Q: What does r²SCAN give for Nb4VSn2 [R-3m]?
A: The absolute value of the spin moment μ<sub>S</sub> at the V site (SOC included) is 1.60 μ_B and the total spin magnetic moment with spin-orbit coupling is 1.27 μB per formula unit.